ScAl2CNO (R-3m, No. 166), -1.5% uniaxial deformation along [11-20]
functional: AM05
calculated band gap: 0.00 eV

YLuO2H2 (P-4m2)
functional: DFT (LDA)
effective mass of electrons: 0.64 mₑ

BaSnHgO2Cl2 (Cm, No. 8)
functional: DFT (r2SCAN)
formation energy from the elements: -1.73 eV per atom

ZrNb4 intermetallic (R-3m, No. 166)
functional: DFT (LDA)
calculated band gap: 0.00 eV

C2INO (P-1, No. 2), under 2 GPa pressure
functional: r²SCAN0
calculated band gap: 3.65 eV

Sc2NiAg intermetallic (Fm-3m, No. 225)
functional: PET-OMat-S (machine-learned potential)
bulk elastic modulus: 92 GPa

rubidium sodium indium fluoride (Rb2NaInF6) (I4/m, No. 87), (110) in-plane biaxial strain of +3.6%, no out-of-plane cell relaxation
functional: DFT (PBEsol)
nearest-neighbor distance averaged over all atoms: 2.297 Å
minimum first-shell distance around In: 2.085 Å
maximum first-shell In–neighbour separation r_max: 2.102 Å

tantalum zinc carbide (Ta2ZnC) (R3m, No. 160)
functional: hybrid DFT (HSE06)
remark: without LO-TO splitting
maximum zone-center phonon frequency (no LO-TO splitting): 706 cm⁻¹

tin zirconium iodide (SnZrI6) (R-3, No. 148)
functional: hybrid DFT (HSE06)
formation energy from the elements: -0.92 eV per atom

Ti2MoTe6 (C2/m)
functional: hybrid DFT (HSE06)
density of states N(E) averaged over approximately EF ± 0.4 eV: 0.459 states/eV per atom

BeAg2SnTe3Se (P1, No. 1)
functional: DFT (PBEsol)
maximum zone-centre phonon frequency ω_max of the modelled cell: 467.9 cm⁻¹
enthalpy of mixing ΔH_mix from the I-4 end members BeAg2SnSe4 and BeAg2SnTe4: 6.284 meV per atom

Pt2Fe5Pd intermetallic (I4/mmm, No. 139)
functional: DFT (PBEsol)
formation energy from the elements: -0.07 eV per atom